Calculated properties

We ran r2SCAN meta-GGA on an As dangling bond (backed by one Al, one Ga and one In) near the interface of Al2O3 on As-terminated In0.5Ga0.5As(001) (1.0 Å into the In0.5Ga0.5As from interface 2, the lower As-terminated (001) face of In0.5Ga0.5As against Al2O3, total charge 0, reaction: As• + H2O → As-OH + H) (remark: one path at one site in one model; a route with other bond changes is lower; the released atom ends up bonded, not free; an end point may not be fully relaxed; more than one step, with one saddle converged; the path dips below its start; HSE06 and r2SCAN have different tops; not checked against measurements) and found that its forward reaction barrier is 1.64 eV.
When the attack of HF2⁻(aq) that breaks the Y–O bond of Y(OH)2(H2O)-OSi(OH)3 (a cluster representing yttrium silicate) (3 further explicit waters, etchant at 1 mol/L, a path on which the metal first binds the new group) is calculated with ωB97M-V/C-PCM//B3LYP-D4 (remark: this method missed its lab check; the metal has fewer neighbors than in many solids, so may react far more easily than its film; the metal may hold too few waters; ωB97M-V's barriers on metals are below measured ones; forms with a further bridge, which can be much lower, were left out), the ΔG‡ at 25 °C (maximum rise in G from the reactants or any prior minimum) is 33.2 kJ/mol and the log10 of the reaction rate per bond in 1/s from the Eyring equation at 25 °C with 1 M etchant is 7.0.
We ran TASK on an O vacancy with 2 La in place of 2 Hf beside it near the interface of orthorhombic HfO2(100) on amorphous SiO2 (0.3 Å into the orthorhombic HfO2 from interface 1) (remark: one site in one model; involves a charge at which the stack's own anions bond to each other; the same calculation in HSE06 missed its lab check) and found that its ε(+2/0) − E_VBM (orthorhombic HfO2) is 0.46 eV.
When one Se atom on free-standing graphene with a divacancy whose 4 rim atoms are replaced by O is calculated with transition-state theory on rev-vdW-DF2 on r²SCAN+rVV10 geometries (remark: not checked against measurements; bonds of the sheet break open; the atom probably desorbs more easily than it passes; rough, by a factor of ten or more; no tunnelling), the log10 k (k in s⁻¹) for crossing the sheet's penetration barrier at 25 °C, starting from the landing site is -23.1 and the log10 k (k in s⁻¹) for crossing the sheet's penetration barrier at 400 °C, starting from the landing site is -3.5.
We ran HSE06 on r²SCAN geometries on a Zn atom (bonded to 4 O; 3.10 Å from the defect) at an O vacancy holding one H (charge +1; as H on metal; the missing O was bonded to 1 In, 1 Ga and 1 Zn; nearest metals Ga at 2.1 Å, Zn at 2.1 Å, In at 2.7 Å, Ga at 2.7 Å and Zn at 3.1 Å) in amorphous In-Ga-Zn oxide (In:Ga:Zn = 1:4:1) (remark: such values missed their lab check; a learned potential made the glass) and found that its ⁶⁷Zn quadrupole coupling constant (C_Q) is -11.4 MHz.
We ran r²SCAN on HSE06 geometries on the titanium-oxygen pair (Ti_Si–O_C) in 4H-SiC (P6_3mc, No. 186) (4H polytype, charge +1, spin 1/2, on the hexagonal site of C and the quasi-cubic site of Si, about Cs symmetry, nucleus: C with 3 Si at 1.83 to 1.85 Å and 1 Ti at 2.00 Å, 2.0 Å from the atom with the most spin, mean of 2 alike) and found that its spin density integrated over the atom's Voronoi cell is -0.006 electrons.
We ran PBEsol on r²SCAN geometries on an Y atom dissolved interstitially in amorphous AlN (charge +1, Fermi level at mid-gap, mean over cells' lowest sites) (remark: not checked against measurements; a learned potential made the glass) and found that its solution energy relative to bulk Y is -0.88 eV and its solution energy relative to a free Y atom is -5.49 eV.
We ran HSE06 hybrid DFT on an N vacancy plus H close to the interface between SiO2 and a polar face of GaN (3.9 Å into the GaN from interface 1, the Ga face, (0001), of GaN against SiO2) (remark: one site in one model; the passivant doesn't stay bonded at the defect; not checked against measurements) and found that its hydrogen binding energy (positive when bound, relative to the free atom) for a charge-conserving reaction at q = +2 is 3.31 eV, its H BE w.r.t. isolated atom (Fermi level at GaN VB maximum, positive = bound) is 2.75 eV and its binding energy with respect to free atomic hydrogen for a mid-gap Fermi level in GaN (positive means favourable) is 2.18 eV.
When GaN (F-43m, No. 216) (in tension along [100], other stresses relaxed) is calculated with r2SCAN meta-GGA, the d(Ga–N) of the most stretched bond at tensile strain ε = 27.5% is 2.083 Å, the d(Ga–N) of the most stretched bond at tensile strain ε = 30% is 2.101 Å and the d(Ga–N) of the most stretched bond at tensile strain ε = 32.5% is 2.120 Å.
When the gas-phase protolysis RuHCl3 + H2 → RuH2Cl2 + HCl is calculated with transition-state theory with Eckart tunneling on ωB97M-V//ωB97X-D3(BJ) (remark: this method missed its lab check on rates; a ground state's spin is unsure; needs a change of spin, so may be far slower; a path in another spin may be far faster), the base-10 logarithm of the high-pressure-limit probability of reaction per collision on the singlet potential energy surface at 100 °C is -11.1, the base-10 logarithm of the high-pressure-limit probability of reaction per collision on the singlet potential energy surface at 200 °C is -9.2, the base-10 logarithm of the high-pressure-limit probability of reaction per collision on the singlet potential energy surface at 300 °C is -8.1 and the base-10 logarithm of the high-pressure-limit probability of reaction per collision on the singlet potential energy surface at 400 °C is -7.2.
We ran HSE06 hybrid DFT on Ga-site Fe near the a-Al2O3/a-InGa3Zn2O8 interface (0.4 Å into the amorphous InGa3Zn2O8 from interface 1, at a site bonded to 4 O) (remark: one site in one model; this method missed its lab check) and found that its Fermi contact coupling of 57Fe at the atom carrying the most spin, charge state +3 is -18.1 MHz.
When Mo_5 cluster on the clean m-WO3(001) surface (lowest form found, unreacted with the surface) is calculated with GGA-PBEsol (remark: the same calculation in r2SCAN+rVV10 missed its lab check; an atom lies within the surface; includes the cost of raising sunken adatoms to the surface; rests on an intact structure that is metastable against reacting with the surface), the island binding energy per atom with respect to well-separated adatoms (> 0 if bound) is -0.46 eV.
We ran r²SCAN+rVV10 on the reaction Si-C + H2S → Si-SH + H-C of one molecule with one Si-C bond in hybrid organosilica glass (SiCOH) with CH2 substituted for one in four bridging oxygens (simulation cell Si32C16O48H32) (at one 1.9 Å bond picked for a low product, with the attacked Si bonded to 1 O and 3 C, and the leaving C to 2 H and 2 Si at angles of 108°, 109° and 117° to the bond, at the transition state) (remark: the glass is a bond-switching model) and found that its imaginary frequency (rest of the glass fixed) is 862 cm⁻¹, its leaving-group distance d(Si–C_lg) at the attacked Si is 2.31 Å, its separation between the Si under attack and the incoming molecule's S is 2.39 Å, its internuclear distance r from the transferred H to the S of the attacking molecule is 1.45 Å and its distance between the leaving-group carbon and the transferring hydrogen is 1.64 Å.
We ran r²SCAN+rVV10//rev-vdW-DF2 on O2* dissociation to 2 O* on Ir(111) + 1.9 hfac/nm² (1.61 nm² cell, hfac: hexafluoroacetylacetonate) (remark: the same calculation in rev-vdW-DF2 missed its lab check on clean surfaces' barriers; the clean surface's cell may differ in width) and found that its TS energy shift, covered minus clean surface, gas-referenced is 0.04 eV.
We ran RPBE on a single Pb adatom on Pd(111) (remark: the same calculation in r2SCAN+rVV10 missed its lab check on metal adatoms; the slab's magnetism may be an artefact) and found that its E_ads (vs. isolated atom, negative = bound) is -3.944 eV.
When layered hexagonal (held flat) GaN with Be on 12.5% of the cation sites and Ge on 12.5% of the cation sites (stress-free, one quasi-random Ga36Be6Ge6N48 cell) is calculated with r2SCAN meta-GGA (remark: not checked against measurements), the energy referenced to the wurtzite polymorph is 460.7 meV per formula unit.